Computed values

With r²SCAN, we obtain for Mn3Fe4Co8Ga (space group Pm-3m) a rigidity modulus of 120 GPa and a Young's modulus (Y) of 299 GPa.
With r2SCAN+U+rVV10, we obtain for trigonal Cl8 Mn1 Ti3 (space group P-3m1) a rigidity modulus of 12 GPa and a Young's modulus (Y) of 31 GPa.